Calculated properties

Within DFT-r2SCAN, NaBa$_4$Y$_2$B$_8$O$_{18}$IBr$_2$ (P4$_2$nm, no. 102) (remark: without LO-TO splitting) is found to have an ω$_{max}$(Γ) of 1421 cm^-1.
Tl$_3$Ni$_4$InO$_{14}$ (R$\bar{3}$m, no. 166) (temperature: 900, bands: hse06, carriers: electrons, doping: 19) was studied in perturbation theory (r2SCAN+U), where its ε$_∞$ used in AMSET equals 11.3.
Within DFT-HSE06, BeZr6Cl12 (R-3) is found to have a computed smallest direct band-gap energy E$_g$,dir of 1.71 eV.
PtZn$_4$ (Cmcm, no. 63) was studied in DFT-r2SCAN, where its total magnetic moment per atom equals 0.00 μB per atom.
Within DFT-r2SCAN, TcPdAs$_6$ (Pn$\bar{3}$, no. 201) is found to have a direction-averaged CLTE at 300 K (full QHA with r2SCAN) of 8.2 ×10⁻⁶ K⁻¹ and a proportion of the positive part of the thermal expansion coefficient α at 300 K cancelled by phonons with Grüneisen parameter γ < 0, from the r2SCAN functional of 3 %.
Within DFT-r2SCAN, ZnAl3GeN5 (P1) is found to have a computed bandgap energy of 3.75 eV.
Within DFT-r2SCAN, Zr$_8$C$_2$N$_3$ (C2/m, no. 12) is found to have a r2SCAN plasma frequency of 2.80 eV, a r2SCAN square-wire resistivity ρ (w = 8 nm, T = 300 K) of 75.4 μΩ-cm, a r2SCAN electron-phonon resistivity at 77 K in the Ziman approximation of 7.07 μΩ-cm, a τ$_{Drude}$ (300 K, r2SCAN) of 9.6 fs, a temperature coefficient of resistivity (TCR) due to electron-phonon scattering at 300 K, calculated with r2SCAN of 0.412 % per K and an electrical resistivity anisotropy ratio (max/min) of 1.32.
FeV2S4 (C2/m) was studied in DFT-r2SCAN, where its average volume per atom equals 16.6 Å³/atom.
Within r2SCAN+rVV10, P$_4$S$_6$ (F$\bar{4}$3m, no. 216) is found to have a crystal density of 2.03 g/cm3, a signed distance to the hull of all other phases (positive above) of 87 meV per atom and a cohesive energy of the solid of 3.39 eV/atom.
Within DFT-PBEsol, Ca2BN2 (R-3m) is found to have a total magnetic moment per atom of 0.00 μB per atom.
Within Boltzmann equation in the hybrid HSE06, with Zn's mass set to 24.3, Mg2ZnV2O8 (I-4) (temperature: 300, mass of: Zn, mass: 24.3) is found to have an average lattice thermal conductivity at 300 K from the Boltzmann transport equation (HSE06, mass of one element changed) of 1.60 W/(m K), a largest eigenvalue of the κ$_l$ tensor at 300 K (Peierls–Boltzmann equation, HSE06, mass of one species rescaled) of 1.85 W/(m K), a lattice thermal conductivity along the least conductive direction at 300 K (BTE, HSE06, atomic mass of one element changed) of 1.10 W/(m K), a phonon thermal conductivity anisotropy (highest/lowest direction) at 300 K from the Boltzmann equation in HSE06, with mass substitution on one element of 1.67, a mean lattice thermal conductivity κ$_l$ at 300 K from HSE06 Boltzmann transport, with all elements monoisotopic and one assigned a different mass of 1.60 W/(m K) and a mean relative phonon linewidth at 300 K (BTE, HSE06, one element's mass changed) of 5.26 %.
Co$_2$Al$_3$ (I4/mmm, no. 139) was studied in DFT-r2SCAN, where its average volume per atom equals 12.2 Å³/atom.